DFT results

PBE0-D3(BJ)//ωB97X-D3(BJ) gives the gas-phase dissociative electron attachment e⁻ + Zn(EtCp)2 → Zn(EtCp) + EtCp⁻ (remark: not checked against measurements) a thermochemical onset at 0 K of 0.86 eV.